Calculated properties

Crystal	Symmetry	Method	Result
InTeI	P2_1/c, monoclinic	r2SCAN+rVV10	electron mass (at 4° from [101]) 0.43 m_e; electron mass (along b) 0.48 m_e; electron mass (along [10−1]) 2.2 m_e
La4GaSe2S	P2/m, monoclinic	r2SCAN+rVV10	volume 28.3 Å³/atom